Simulation summary

compound	space group	system	method	result	lab value
rock salt TlCl	-	on the lattice of KCl	HSEsol	computed smallest direct gap 2.620 eV	unstrained TlCl (Pm-3m): smallest direct gap 3.42 eV
Li2TiF6	P42/mnm	-	DFT-r2SCAN	shear modulus (Hill average) 32.95 GPa; Young's modulus (Hill average) 82.91 GPa; elastic constant C11 91.60 GPa; elastic constant C12 53.55 GPa; elastic constant C13 28.54 GPa	-